First-principles data

crystal, symmetry, system, functional, remark, result
Bi17W3O33, P1, -, r2SCAN+U, -, K0 47 GPa
ZrMoO5, C2/c, -, HSE, -, high-frequency relative permittivity 3.33; lowest optical phonon frequency ω_opt(Γ) 45 1/cm; maximum zone-center phonon frequency with LO-TO splitting 1008 1/cm
TaV2C2, R-3m, -, "r2SCAN, Reuss's bound at 300 K", -, r2SCAN-calculated K_Reuss at 300 K 244.1 GPa
Na2MnGeO4, Pc, -, r2SCAN+U, -, K0 73 GPa
Gd3Sb5O12, I-43m, -, r²SCAN, -, density 6.55 g cm⁻³; signed distance to the hull of all other phases (positive above) -43 meV atom⁻¹; cohesive energy of the solid 5.31 eV/atom
Zr3GaO, Cmcm, -, r²SCAN, -, hyperbolic window width ΔE 0.00 eV; chroma C* 2; CIELAB L* 75.5; a* (redness/greenness) -2; yellowness (b*) 1; lowest plasma energy ħω_p over all polarisations 1.85 eV
scheelite-type NaReO4, -, -, HSE, -, theoretical band gap 5.4 eV
Hf2CuSi2, P4/mbm, -, r²SCAN, -, formation enthalpy -0.6 eV/atom
ZrSnO4, P2/c, temperature: 300, HSE, -, "maximum directional lattice thermal conductivity κ_lat at T = 300 K (BTE with HSE06 force constants) 15.27 W m⁻¹ K⁻¹; average isotopically pure lattice thermal conductivity at 300 K (BTE, HSE06) 13.82 W m⁻¹ K⁻¹; τ_4ph⁻¹/τ_tot⁻¹ for heat-carrying phonons at T = 300 K (HSE06, Boltzmann equation) 2.5 %; phonon mean free path at which the normalized cumulative κL reaches 0.5 (BTE with HSE06, T = 300 K) 54.0 nm; 300 K lattice thermal conductivity (LTC) along a from the Peierls–Boltzmann equation using HSE06 14.85 W m⁻¹ K⁻¹; lattice thermal conductivity along the b axis at 300 K from the Boltzmann transport equation with HSE06 11.14 W m⁻¹ K⁻¹"
Rb2AgNbSe4, Fddd, -, r²SCAN, -, density 4.32 g cm⁻³; signed distance to the hull of all other phases (positive above) -24 meV atom⁻¹; cohesive energy of the solid 3.72 eV/atom
ordered MgSe0.75S0.25, R3m, -, r²SCAN, -, "r2SCAN phonon thermal conductivity in the a direction at 300 K from Boltzmann transport theory 18.98 W m⁻¹ K⁻¹; component of the lattice thermal conductivity tensor along b at 300 K (DFT-r2SCAN, BTE) 18.98 W m⁻¹ K⁻¹; c-axis lattice thermal conductivity at 300 K from the Boltzmann transport equation with r2SCAN 12.90 W m⁻¹ K⁻¹; phonon mean free path at 50% cumulative lattice thermal conductivity at 300 K (BTE, r2SCAN) 76.6 nm; Tr(κL)/3 of the isotopically pure material at 300 K (BTE, r2SCAN functional) 18.22 W m⁻¹ K⁻¹; four-phonon scattering fraction for heat-carrying modes at 300 K from the Boltzmann transport equation with r2SCAN 13.7 %"
AlAsO3, R-3, -, r2SCAN+rVV10, -, atomic volume 12 Å3/atom
Y4PtZn (221) surface, F-43m, -, r²SCAN, -, surface energy γ 1.2 J/m2
Dy3SbO3, C2/m, -, r2SCAN0, 4f levels left out, theoretical band gap 1.8 eV
Cs2HgI4, P21/m, -, r2SCAN+rVV10, -, formation enthalpy -1.2 eV/atom
SrTa4O11, P6322, -, r²SCAN, -, "r2SCAN phonon thermal conductivity in the a direction at 300 K from Boltzmann transport theory 1.83 W m⁻¹ K⁻¹; component of the lattice thermal conductivity tensor along b at 300 K (DFT-r2SCAN, BTE) 1.83 W m⁻¹ K⁻¹; c-axis lattice thermal conductivity at 300 K from the Boltzmann transport equation with r2SCAN 3.43 W m⁻¹ K⁻¹; phonon mean free path at 50% cumulative lattice thermal conductivity at 300 K (BTE, r2SCAN) 12.8 nm; Tr(κL)/3 of the isotopically pure material at 300 K (BTE, r2SCAN functional) 2.40 W m⁻¹ K⁻¹; four-phonon scattering fraction for heat-carrying modes at 300 K from the Boltzmann transport equation with r2SCAN 18.9 %"